DFT results

crystal; space group; system; functional; result; expt.
Y2CF2; P-3m1; -; the Bethe-Salpeter equation (on r²SCAN's bands); "lowest singlet exciton binding energy from the Bethe–Salpeter equation 0.274 eV; E(first bright exciton) − E(S_1) 7 meV; total oscillator strength of the lowest bright exciton 2.88 per nm³; oscillator strength f of the lowest-energy bright exciton, maximized over light polarization 4.3 per nm³; ΔE_ST 55.1 meV"; -
NaCl-type barium sulfide; -; -; the Bethe-Salpeter equation (on r²SCAN's bands); "lowest singlet exciton binding energy from the Bethe–Salpeter equation 0.285 eV; E(first bright exciton) − E(S_1) 20 meV; total oscillator strength of the lowest bright exciton 1.86 per nm³; ΔE_ST 41.6 meV"; -
γ-cadmium hydroxide; -; -; the Bethe-Salpeter equation (on r²SCAN's bands); "lowest singlet exciton binding energy from the Bethe–Salpeter equation 0.433 eV; ΔE_ST 39.2 meV"; -
trigonal K2 O7 Sn2 Ti2; P-3m1, #164; -; the Bethe-Salpeter equation (on r²SCAN's bands); "lowest singlet exciton binding energy from the Bethe–Salpeter equation 0.492 eV; E(first bright exciton) − E(S_1) 0.000 meV; E(first non-dark singlet) − E(S_1) 0.000 meV; total oscillator strength of the lowest bright exciton 2.40 per nm³; oscillator strength f of the lowest-energy bright exciton, maximized over light polarization 3.6 per nm³; ΔE_ST 192.9 meV"; -
matlockite-type calcium hydride chloride; -; -; the Bethe-Salpeter equation (on r²SCAN's bands); "lowest singlet exciton binding energy from the Bethe–Salpeter equation 0.533 eV; E(first bright exciton) − E(S_1) 0.000 meV; E(first non-dark singlet) − E(S_1) 0.000 meV; total oscillator strength of the lowest bright exciton 0.96 per nm³; oscillator strength f of the lowest-energy bright exciton, maximized over light polarization 2.9 per nm³; ΔE_ST 397.9 meV"; -
monoclinic Br3 Cl1 S1; Pc, #7; -; the Bethe-Salpeter equation (on r²SCAN's bands); "lowest singlet exciton binding energy from the Bethe–Salpeter equation 0.508 eV; E(first bright exciton) − E(S_1) 72 meV; total oscillator strength of the lowest bright exciton 0.28 per nm³; oscillator strength f of the lowest-energy bright exciton, maximized over light polarization 0.8 per nm³; ΔE_ST 471.7 meV"; -
BaSrTaSbO6; R3; -; the Bethe-Salpeter equation (on r²SCAN's bands); "lowest singlet exciton binding energy from the Bethe–Salpeter equation 0.385 eV; E(first bright exciton) − E(S_1) 0.000 meV; total oscillator strength of the lowest bright exciton 1.42 per nm³; oscillator strength f of the lowest-energy bright exciton, maximized over light polarization 2.1 per nm³; ΔE_ST 528.4 meV"; -
NaZnInCl4; Pnma; -; the Bethe-Salpeter equation (on r²SCAN's bands); "lowest singlet exciton binding energy from the Bethe–Salpeter equation 0.903 eV; E(first bright exciton) − E(S_1) 0.000 meV; E(first non-dark singlet) − E(S_1) 0.000 meV; total oscillator strength of the lowest bright exciton 3.14 per nm³; oscillator strength f of the lowest-energy bright exciton, maximized over light polarization 9.4 per nm³; ΔE_ST 1069.7 meV"; -
monoclinic F6 I3 Ta1; C2, #5; -; the Bethe-Salpeter equation (on r²SCAN's bands); "lowest singlet exciton binding energy from the Bethe–Salpeter equation 1.491 eV; E(first bright exciton) − E(S_1) 1243 meV; total oscillator strength of the lowest bright exciton 0.31 per nm³; ΔE_ST 543.0 meV"; -
hexagonal lithium hydride (LiH); P63/mmc, #194; -; the Bethe-Salpeter equation (on r²SCAN's bands); "lowest singlet exciton binding energy from the Bethe–Salpeter equation 0.480 eV; E(first bright exciton) − E(S_1) 0.000 meV; total oscillator strength of the lowest bright exciton 3.89 per nm³; oscillator strength f of the lowest-energy bright exciton, maximized over light polarization 11.7 per nm³"; LiH (Fm-3m): exciton binding energy 40 meV, or 0.04 eV (free exciton)
RbH2PO4; P1; gap: G0W0; the Bethe-Salpeter equation (on r²SCAN's bands); "lowest singlet exciton binding energy from the Bethe–Salpeter equation 1.442 eV; E(first bright exciton) − E(S_1) 791 meV; ΔE_ST 194.2 meV"; -
LiPHF5; P4/n; gap: G0W0; the Bethe-Salpeter equation (on r²SCAN's bands); "lowest singlet exciton binding energy from the Bethe–Salpeter equation 2.954 eV; E(first bright exciton) − E(S_1) 0.000 meV; E(first non-dark singlet) − E(S_1) 0.000 meV; total oscillator strength of the lowest bright exciton 2.60 per nm³; oscillator strength f of the lowest-energy bright exciton, maximized over light polarization 7.8 per nm³; ΔE_ST 1170.9 meV"; -
orthorhombic Cs4 Ge1 O6 Ti1; Cmc21, #36; gap: G0W0; the Bethe-Salpeter equation (on r²SCAN's bands); "lowest singlet exciton binding energy from the Bethe–Salpeter equation 1.876 eV; E(first bright exciton) − E(S_1) 532 meV; E(first non-dark singlet) − E(S_1) 0.000 meV; total oscillator strength of the lowest bright exciton 0.16 per nm³; oscillator strength f of the lowest-energy bright exciton, maximized over light polarization 0.5 per nm³; ΔE_ST 251.2 meV"; -
Cs2LiTl2Cl5; I-4m2; -; the Bethe-Salpeter equation (on r²SCAN's bands); "lowest singlet exciton binding energy from the Bethe–Salpeter equation 0.819 eV; total oscillator strength of the lowest bright exciton 2.37 per nm³; oscillator strength f of the lowest-energy bright exciton, maximized over light polarization 3.6 per nm³; ΔE_ST 295.6 meV"; -
cubic thallium fluoride (TlF); Fm-3m, #225; -; the Bethe-Salpeter equation (on r²SCAN's bands); "lowest singlet exciton binding energy from the Bethe–Salpeter equation 0.228 eV; E(first bright exciton) − E(S_1) 0.000 meV; total oscillator strength of the lowest bright exciton 2.12 per nm³"; -
orthorhombic rubidium peroxide (Rb2O2); Immm, #71; -; the Bethe-Salpeter equation (on r²SCAN's bands); "lowest singlet exciton binding energy from the Bethe–Salpeter equation 1.471 eV; E(first bright exciton) − E(S_1) 168 meV; E(first non-dark singlet) − E(S_1) 0.000 meV; total oscillator strength of the lowest bright exciton 0.26 per nm³; oscillator strength f of the lowest-energy bright exciton, maximized over light polarization 0.8 per nm³; ΔE_ST 934.5 meV"; -
Li3Ge4Cl11; P-1; -; the Bethe-Salpeter equation (on r²SCAN's bands); "lowest singlet exciton binding energy from the Bethe–Salpeter equation 0.799 eV; E(first bright exciton) − E(S_1) 0.000 meV; E(first non-dark singlet) − E(S_1) 0.000 meV; total oscillator strength of the lowest bright exciton 6.22 per nm³; oscillator strength f of the lowest-energy bright exciton, maximized over light polarization 18.7 per nm³; ΔE_ST 400.6 meV"; -
cubic Br6 Rb2 Se1; Fm-3m, #225; gap: G0W0; the Bethe-Salpeter equation (on r²SCAN's bands); "lowest singlet exciton binding energy from the Bethe–Salpeter equation 0.697 eV; energy difference ΔE between the lowest bright exciton and the lowest singlet state 41 meV; total oscillator strength of the lowest bright exciton 1.16 per nm³; oscillator strength f of the lowest-energy bright exciton, maximized over light polarization 1.2 per nm³; ΔE_ST 494.5 meV"; -
orthorhombic Ba1 Ge1 Hf1 O6 Sr1; Pmmm, #47; -; the Bethe-Salpeter equation (on r²SCAN's bands); "lowest singlet exciton binding energy from the Bethe–Salpeter equation 0.333 eV; E(first bright exciton) − E(S_1) 0.000 meV"; -
orthorhombic B1 K3 P2; Immm, #71; -; the Bethe-Salpeter equation (on r²SCAN's bands); "lowest singlet exciton binding energy from the Bethe–Salpeter equation 0.933 eV; E(first bright exciton) − E(S_1) 620 meV; E(first non-dark singlet) − E(S_1) 620 meV; ΔE_ST 275.6 meV"; -
K3GeClF6; P4/mbm; gap: G0W0; the Bethe-Salpeter equation (on r²SCAN's bands); "lowest singlet exciton binding energy from the Bethe–Salpeter equation 1.303 eV; E(first bright exciton) − E(S_1) 130 meV; E(first non-dark singlet) − E(S_1) 130 meV; total oscillator strength of the lowest bright exciton 0.87 per nm³; oscillator strength f of the lowest-energy bright exciton, maximized over light polarization 1.3 per nm³; ΔE_ST 299.7 meV"; -
AgNO3; R3c; -; the Bethe-Salpeter equation (on r²SCAN's bands); "lowest singlet exciton binding energy from the Bethe–Salpeter equation 1.501 eV; energy difference ΔE between the lowest bright exciton and the lowest singlet state 474 meV; total oscillator strength of the lowest bright exciton 0.14 per nm³; oscillator strength f of the lowest-energy bright exciton, maximized over light polarization 0.2 per nm³; ΔE_ST 326.3 meV"; -
RbNaH2; R-3m; -; the Bethe-Salpeter equation (on r²SCAN's bands); "lowest singlet exciton binding energy from the Bethe–Salpeter equation 0.929 eV; E(first bright exciton) − E(S_1) 0.000 meV; total oscillator strength of the lowest bright exciton 6.83 per nm³; oscillator strength f of the lowest-energy bright exciton, maximized over light polarization 10.2 per nm³; ΔE_ST 280.7 meV"; -
trigonal Ga1 H2 N1; P3m1, #156; -; the Bethe-Salpeter equation (on r²SCAN's bands); "lowest singlet exciton binding energy from the Bethe–Salpeter equation 0.312 eV; E(first bright exciton) − E(S_1) 0.000 meV; total oscillator strength of the lowest bright exciton 1.86 per nm³"; -
ZnS2O4; C2/c; gap: G0W0; the Bethe-Salpeter equation (on r²SCAN's bands); "lowest singlet exciton binding energy from the Bethe–Salpeter equation 0.507 eV; E(first bright exciton) − E(S_1) 0.000 meV; E(first non-dark singlet) − E(S_1) 0.000 meV; total oscillator strength of the lowest bright exciton 2.41 per nm³; oscillator strength f of the lowest-energy bright exciton, maximized over light polarization 7.2 per nm³; ΔE_ST 1084.3 meV"; -
monoclinic Ba1 Br4 In1 K1; Cc, #9; -; the Bethe-Salpeter equation (on r²SCAN's bands); "lowest singlet exciton binding energy from the Bethe–Salpeter equation 0.688 eV; E(first bright exciton) − E(S_1) 218 meV; E(first non-dark singlet) − E(S_1) 97 meV; ΔE_ST 650.7 meV"; -
Ba2SrMoO6; Fm-3m; -; the Bethe-Salpeter equation (on r²SCAN's bands); "lowest singlet exciton binding energy from the Bethe–Salpeter equation 1.016 eV; E(first bright exciton) − E(S_1) 486 meV; total oscillator strength of the lowest bright exciton 0.90 per nm³; ΔE_ST 326.4 meV"; -
Ba2MgMoO6; Fm-3m; -; the Bethe-Salpeter equation (on r²SCAN's bands); "lowest singlet exciton binding energy from the Bethe–Salpeter equation 1.007 eV; E(first bright exciton) − E(S_1) 612 meV; total oscillator strength of the lowest bright exciton 1.31 per nm³; ΔE_ST 364.4 meV"; -
cubic F6 In2 Li1 Sc1; Fm-3m, #225; -; the Bethe-Salpeter equation (on r²SCAN's bands); "lowest singlet exciton binding energy from the Bethe–Salpeter equation 0.435 eV; E(first bright exciton) − E(S_1) 156 meV; E(first non-dark singlet) − E(S_1) 156 meV; total oscillator strength of the lowest bright exciton 9.48 per nm³; oscillator strength f of the lowest-energy bright exciton, maximized over light polarization 9.5 per nm³"; -
tetragonal barium iodide (BaI2); P4/nmm, #129; -; the Bethe-Salpeter equation (on r²SCAN's bands); "lowest singlet exciton binding energy from the Bethe–Salpeter equation 0.395 eV; ΔE_ST 31.8 meV"; -
rhombohedral Cu1 F6 Nb1; R-3, #148; -; the Bethe-Salpeter equation (on r²SCAN's bands); "lowest singlet exciton binding energy from the Bethe–Salpeter equation 0.588 eV; E(first bright exciton) − E(S_1) 0.000 meV; total oscillator strength of the lowest bright exciton 2.08 per nm³; ΔE_ST 123.0 meV"; -
RbNa2TaS4; I-42m; -; the Bethe-Salpeter equation (on r²SCAN's bands); "lowest singlet exciton binding energy from the Bethe–Salpeter equation 1.240 eV; E(first bright exciton) − E(S_1) 261 meV; E(first non-dark singlet) − E(S_1) 0.000 meV; total oscillator strength of the lowest bright exciton 0.61 per nm³; oscillator strength f of the lowest-energy bright exciton, maximized over light polarization 1.8 per nm³; ΔE_ST 217.7 meV"; -